At the PBEsol+DMFT level, 2H-VS<sub>2</sub> shows a highest long-lived on-site d-electron moment in the paramagnetic (PM) phase of 0.470 μB, a max. d-shell μ<sub>inst</sub> of 1.802 μB and a quasiparticle mass enhancement of 1.531. According to PBEsol+DMFT, L12 CrPd3 [Pm-3m] (-1.5% uniaxial strain along [001], other dimensions held) has a highest long-lived on-site d-electron moment in the paramagnetic (PM) phase of 4.239 μB and a max. d-shell μ<sub>inst</sub> of 4.343 μB. At the PBEsol+DMFT level, ZrNbSi<sub>2</sub>Sb<sub>2</sub> [P4mm] shows a highest long-lived on-site d-electron moment in the paramagnetic (PM) phase of 0.073 μB, a max. d-shell μ<sub>inst</sub> of 1.726 μB and a quasiparticle mass enhancement of 1.034. According to PBEsol+DMFT, Sc<sub>2</sub>MoAl<sub>3</sub> [R-3m] has a highest long-lived on-site d-electron moment in the paramagnetic (PM) phase of 0.157 μB, a max. d-shell μ<sub>inst</sub> of 1.792 μB and a quasiparticle mass enhancement of 1.051. According to PBEsol+DMFT, PdIn [P6/mmm] has a highest long-lived on-site d-electron moment in the paramagnetic (PM) phase of 0.020 μB, a max. d-shell μ<sub>inst</sub> of 0.697 μB and a quasiparticle mass enhancement of 1.018. According to PBEsol+DMFT, MnCu<sub>5</sub> [Cmmm] has a highest long-lived on-site d-electron moment in the paramagnetic (PM) phase of 3.578 μB and a max. d-shell μ<sub>inst</sub> of 3.698 μB. According to PBEsol+DMFT, NiCu<sub>2</sub> [Cmcm] has a highest long-lived on-site d-electron moment in the paramagnetic (PM) phase of 0.170 μB, a max. d-shell μ<sub>inst</sub> of 0.974 μB and a quasiparticle mass enhancement of 1.556. At the PBEsol+DMFT level, MoTlOCl<sub>4</sub> [C2] ((100) biaxial strain, ε = -0.75%) shows a highest long-lived on-site d-electron moment in the paramagnetic (PM) phase of 0.897 μB and a max. d-shell μ<sub>inst</sub> of 1.716 μB. According to PBEsol+DMFT, PtFe<sub>2</sub>Pd [P4/mmm] has a highest long-lived on-site d-electron moment in the paramagnetic (PM) phase of 2.736 μB and a max. d-shell μ<sub>inst</sub> of 2.907 μB. According to PBEsol+DMFT, MnFe<sub>2</sub>ZnN [P4/mmm] ((110) biaxial strain, ε = +1%) has a highest long-lived on-site d-electron moment in the paramagnetic (PM) phase of 3.071 μB and a max. d-shell μ<sub>inst</sub> of 3.334 μB. At the PBEsol+DMFT level, Zr<sub>7</sub>Cr [Cmmm] (lattice fixed to that of Ta<sub>7</sub>Cr) shows a highest long-lived on-site d-electron moment in the paramagnetic (PM) phase of 0.480 μB, a max. d-shell μ<sub>inst</sub> of 2.008 μB and a quasiparticle mass enhancement of 1.093. At the PBEsol+DMFT level, RhPt<sub>4</sub>Al<sub>5</sub> [P4/mmm] (lattice fixed to that of RhNi<sub>4</sub>Al<sub>5</sub>) shows a highest long-lived on-site d-electron moment in the paramagnetic (PM) phase of 0.070 μB, a max. d-shell μ<sub>inst</sub> of 1.048 μB and a quasiparticle mass enhancement of 1.025.